* δ-Ni2Si(100) slab in which one Si atom 3.5 Å below the Ni-terminated surface is replaced by Ru, b < a < c setting: rev-vdW-DF2 (remark: metastable, as a structure with a displaced host atom lies lower) signed vertical distance of Ru above the clean slab's top atoms -3.76 Å, off-site displacement of Ru 0.24 Å, shortest Ru–Ni distance 2.40 Å, shortest Ru–Si distance 2.77 Å, Bader effective charge of Ru -0.09 e, Δr_max (host atoms) 0.22 Å
* Ru-doped Cu(111) (one substitutional dopant, site 4.1 Å below the surface): rev-vdW-DF2 signed vertical distance of Ru above the clean slab's top atoms -4.11 Å, off-site displacement of Ru 0.04 Å, shortest Ru–Cu distance 2.57 Å, Bader effective charge of Ru -0.22 e, Δr_max (host atoms) 0.05 Å
* Ru-doped Pd(111) (one substitutional dopant, site 4.5 Å below the surface): rev-vdW-DF2 signed vertical distance of Ru above the clean slab's top atoms -4.50 Å, off-site displacement of Ru 0.01 Å, shortest Ru–Pd distance 2.71 Å, Bader effective charge of Ru 0.33 e, Δr_max (host atoms) 0.05 Å
* Si-terminated tetragonal MoSi2(112) with Ru substituted for one first-layer Si atom, relaxed Ru position: off-site: rev-vdW-DF2 signed vertical distance of Ru above the clean slab's top atoms -0.39 Å, off-site displacement of Ru 1.18 Å, shortest Ru–Si distance 2.26 Å, shortest Ru–Mo distance 2.61 Å, Bader effective charge of Ru -1.03 e, Δr_max (host atoms) 0.67 Å
* Ru-doped Rh(111) (one substitutional dopant, site 4.3 Å below the surface): rev-vdW-DF2 signed vertical distance of Ru above the clean slab's top atoms -4.33 Å, off-site displacement of Ru 0.01 Å, shortest Ru–Rh distance 2.66 Å, Bader effective charge of Ru 0.22 e, Δr_max (host atoms) 0.02 Å
* Si-terminated tetragonal WSi2(112) with one W atom 1.2 Å below the surface replaced by Ru: rev-vdW-DF2 signed vertical distance of Ru above the clean slab's top atoms -1.36 Å, off-site displacement of Ru 0.16 Å, shortest Ru–Si distance 2.46 Å, Bader effective charge of Ru -0.76 e, Δr_max (host atoms) 0.12 Å
* Ru in place of one Mo atom 5.2 Å below the Mo(111) surface: rev-vdW-DF2 signed vertical distance of Ru above the clean slab's top atoms -5.21 Å, off-site displacement of Ru 0.01 Å, shortest Ru–Mo distance 2.63 Å, Bader effective charge of Ru -0.77 e, Δr_max (host atoms) 0.04 Å
* one Ru atom filling a single Ti vacancy 1.3 Å beneath the Al-terminated (110) facet of Al3Ti: rev-vdW-DF2 signed vertical distance of Ru above the clean slab's top atoms -1.46 Å, off-site displacement of Ru 0.21 Å, shortest Ru–Al distance 2.52 Å, Bader effective charge of Ru -2.27 e, Δr_max (host atoms) 0.08 Å
* one Ru atom filling a single Co vacancy 3.8 Å beneath the Si-terminated (111) facet of CoSi2: rev-vdW-DF2 (remark: a whole plane shifted sideways, so it may depend on the slab's size) signed vertical distance of Ru above the clean slab's top atoms -3.47 Å, off-site displacement of Ru 0.31 Å, shortest Ru–Si distance 2.34 Å, Bader effective charge of Ru -1.40 e, Δr_max (host atoms) 0.51 Å
* Al/Co-terminated CoAl(110) with one Al atom 2.1 Å below the surface replaced by Ru: rev-vdW-DF2 (remark: magnetic, but relaxed without spin) signed vertical distance of Ru above the clean slab's top atoms -2.01 Å, off-site displacement of Ru 0.11 Å, shortest Ru–Co distance 2.38 Å, shortest Ru–Al distance 2.83 Å, Bader effective charge of Ru -0.51 e, Δr_max (host atoms) 0.09 Å
* Ru in place of one Zr atom 4.6 Å below the Si-terminated ZrSi2(021) surface, axes c < a < b: rev-vdW-DF2 signed vertical distance of Ru above the clean slab's top atoms -4.69 Å, off-site displacement of Ru 0.36 Å, shortest Ru–Si distance 2.49 Å, Bader effective charge of Ru -0.56 e, Δr_max (host atoms) 0.18 Å
* Ru in place of one Si atom 4.9 Å below the Ni/Si-terminated NiSi(111) surface, axes b < a < c: rev-vdW-DF2 signed vertical distance of Ru above the clean slab's top atoms -4.49 Å, off-site displacement of Ru 0.53 Å, shortest Ru–Si distance 2.44 Å, shortest Ru–Ni distance 2.47 Å, Bader effective charge of Ru -0.26 e, Δr_max (host atoms) 0.65 Å